DFT results

formula & symmetry & system & method & remark & result \\
\hline
La3Ti2N6 & I4/mmm, #139 & (101)-oriented surface, 3.9 Å thin film & r²SCAN+SOC & - & DOS within ~0.2 eV of E_F 0.629 states/eV per atom \\
ordered Mg0.5Zn0.5Se & Cm, #8 & - & hybrid DFT (HSE06) & - & calculated largest energy gap near the Fermi level 2.914 eV; calculated electronic gap between occupied and empty levels 2.914 eV \\
ordered Sn1.5Si5.5C & P3m1, #156 & Ge atom occupying a Sn lattice site (site 1 of 3), site fraction 1/9 & N12 & - & DOS within ~0.4 eV of E_F 0.097 states/eV per atom \\
ordered Sr0.2Ca0.8S & C2/m, #12 & (100)-oriented surface, 5.8 Å thin film & PBEsol+D3(BJ) & - & VBM depth below vacuum 4.1 eV \\
ZrRuSi & Cc, #9 & neutral vacant Si site (next to 3 Ru and 6 Zr), 36-atom simulation cell & DFT (r2SCAN) & - & DOS within ~0.4 eV of E_F 0.468 states/eV per atom \\
ordered Mg0.4Cd0.6S & R3m, #160 & neutral vacant Mg site (site 1 of 2), 30-atom simulation cell & hybrid DFT (HSE06) & - & calculated largest energy gap near the Fermi level 2.249 eV; calculated electronic gap between occupied and empty levels 0.060 eV; total spin magnetic moment of the cell 2 μB; largest local magnetic moment (spin contribution) 0.419 μB \\
C40 TiSi2 & P6_222, #180 & (0001)-oriented surface, 10.9 Å thin film & WC & doubtful: it includes the strain energy of another functional's geometry & surface energy σ 2.0 J/m² \\
LaCr2Si2C & P4/mmm & Mn substituting for Cr, 1 in 8 & PBEsol+DMFT & - & highest long-lived on-site d-electron moment in the paramagnetic (PM) phase 0.934 μB; largest instantaneous d-shell magnetic moment 2.064 μB \\
Cu4P4As7N & P1, #1 & - & hybrid DFT (HSE06) & - & calculated band gap 0.5 eV \\
MgSn2O3 & Pmmn, #59 & two-dimensional crystal, 2 layers thick & rVV10 & - & conduction band minimum below the vacuum level 2.9 eV \\
Ti2Co & Fd-3m & - & DFT (r2SCAN) & - & E_f -0.2 eV per atom \\
Sr2Sb2O2Te3 & C2/m & - & DFT-PBEsol & doubtful: the gap is so narrow that the bands may be inverted & directionally averaged hole effective mass (harmonic mean) 0.225 mₑ \\
VRh5 & Cmmm, #65 & (010)-oriented surface, 16.9 Å thin film & hybrid DFT (HSE06) & doubtful: it includes the strain energy of another functional's geometry & surface energy σ 2.3 J/m² \\
NaLiZnO2 & C2/m, #12 & (100)-oriented surface, 21.1 Å thin film & r²SCAN+D3(BJ) & - & surface energy σ 0.8 J/m² \\
Sc2Y2As2BiSb & Pm, #6 & - & PET-OMat-S (machine-learned potential) & - & V/N 26 Å^3/atom \\
Cd5HgSbSe5 & R3, #146 & well-separated dopants & DFT-PBEsol & - & E_int of the pair (< 0 for attraction) -0.031 eV \\
ZrNb2VN4 & Pmm2, #25 & Ti atom occupying a Nb lattice site (site 1 of 2), site fraction 1/8 & SevenNet-l3i5 (machine-learned potential) & - & ΔE_sub -1.2 eV \\
YAP (YAlO3) & - & C atom occupying an O lattice site (5-fold site), site fraction 1/24 & vdW-DF-cx & doubtful: it includes the strain energy of another functional's geometry & ΔE_sub 9.5 eV \\
NbRuCo & P6_3/mmc, #194 & (11-20)-oriented surface, 8.4 Å thin film & DFT (r2SCAN) & - & DOS within ~0.2 eV of E_F 0.746 states/eV per atom \\
Zr2N & I4_1/amd, #141 & (001)-oriented surface, 4.8 Å thin film & DFT-PBEsol & - & surface energy σ 1.8 J/m² \\
HfAgZn & I4mm, #107 & (110)-oriented surface, 10.8 Å thin film & r²SCAN+rVV10 & - & DOS within ~0.2 eV of E_F 0.595 states/eV per atom \\
CaLaGaSi & Amm2, #38 & neutral interstitial Si, 28-atom simulation cell, with respect to the elemental phases & DFT (r2SCAN) & - & E_f 1.2 eV \\
CsLi2Sb & Pmmn, #59 & (100)-oriented surface, 19.1 Å thin film & DFT (r2SCAN) & - & calculated minimum vertical band gap 1.449 eV \\
In3SeF7 & P3m1, #156 & - & OFR2 & doubtful: it includes the strain energy of another functional's geometry & E_f -2.1 eV per atom \\
Cu3SbS4 & P-43m, #215 & Pt atom occupying a Cu lattice site, site fraction 1/12 & MACE-MPA-0 (machine-learned potential) & - & ΔE_sub 0.7 eV \\
AuSi15C16 & Cm & - & DFT-PBEsol & doubtful: the moment doesn't fit the electron count, so bands are partly filled on this k-mesh & largest local magnetic moment (spin contribution) 0.388 μB \\
SrMg2AuGa & I4mm & - & PET-OMAD-S (machine-learned potential) & without LO-TO splitting & highest-frequency Γ mode without LO–TO splitting 252 cm^-1 \\
Zr5In3 & Fmmm, #69 & (110)-oriented surface, 5.1 Å thin film & DFT (r2SCAN) & - & DOS within ~0.2 eV of E_F 1.058 states/eV per atom \\
ordered In0.2Ga0.2Al0.6P & Imm2, #44 & (100)-oriented surface, 7.8 Å thin film & sX-LDA & - & calculated minimum vertical band gap 2.048 eV \\
InPd4Sb3 & Imm2, #44 & (010)-oriented surface, 16.8 Å thin film & DFT (r2SCAN) & - & E_vac − E_F 4.9 eV \\
La2CuAuIn6 & Amm2, #38 & - & DFT (r2SCAN) & - & V/N 25 Å^3/atom \\
CoAsO4 & Imma, #74 & (110)-oriented surface, 10.0 Å thin film & DFT (LDA) & - & conduction band minimum below the vacuum level 5.8 eV \\